DFT results

Li on Ga's site next to P on N's site in wurtzite GaN [P63mc] (charge -2, C3v symmetry) was studied in r²SCAN, where its interatomic distance d_Li–N from the defect Li, averaged over 3 adjacent N atoms equals 1.988 Å and its total spin magnetic moment equals 0 μB.